Computed values

Compound, System, Theory, Remark, Result
amorphous SiO₂ surface with an OH density of 4.1 nm⁻², "tricarbonyl(trimethylenemethane)ruthenium adsorbed on a full inhibitor layer of trimethoxy(propyl)silane (bound by Si(nPr)(OMe)3 + H* → SiC5H13O2* + CH4O; 2.8 per nm²), 1.45 nm² cell, gas at 10 Pa", transition-state theory on r²SCAN+rVV10, not checked against measurements; one patch of a glass that a learned potential made; the slab has a lower form; with estimated vibrations, "common logarithm of the fraction of sites occupied by the intact molecule at equilibrium at 250 °C, disregarding reactions -10.2"
Cu(111) (clean surface), "bis(ethylcyclopentadienyl)ruthenium adsorbed on a full inhibitor layer of 2,2,6,6-tetramethyl-3,5-heptanedione (enol) (bound by Hthd → C11H19O2* + ½ H2; 1.3 per nm²), less one molecule per cell,, 1.48 nm² cell, gas at 10 Pa", transition-state theory on r²SCAN+rVV10, "not checked against measurements; the inhibitors move aside, over an unknown barrier; with estimated vibrations", "common logarithm of the fraction of sites occupied by the intact molecule at equilibrium at 250 °C, disregarding reactions -3.8"
β-Si3N4(0001) with 6.0 OH and 6.0 NH per nm², "bis(cyclopentadienyl)ruthenium adsorbed, 1.50 nm² cell, gas at 10 Pa", transition-state theory on ωB97M-V//r²SCAN+rVV10, not checked against measurements; the slab has a lower form, "common logarithm of the fraction of sites occupied by the intact molecule at equilibrium at 250 °C, disregarding reactions -6.4"
bare Ru(0001), "MoCl5 adsorbed on a full inhibitor layer of pyridine (bound by pyridine → pyridine*; 2.5 per nm²), less one molecule per cell,, 1.57 nm² cell, gas at 10 Pa", transition-state theory on optB88-vdW//r²SCAN+rVV10, not checked against measurements; with estimated vibrations, "common logarithm of the fraction of sites occupied by the intact molecule at equilibrium at 400 °C, disregarding reactions 0.0"